- AsLaOPt (space group P4/nmm, #129): MACE-MPA-0 (machine-learned potential) volume 18.2 Å³/atom
- Ga2NSc4 (space group I4/mmm, #139): GGA-PBEsol volume 18.2 Å³/atom
- cadmium metatantalate (space group Imm2, #44): AM05 volume 12.9 Å³/atom
- PdIn (space group P6/mmm): r²SCAN volume 20.3 Å³/atom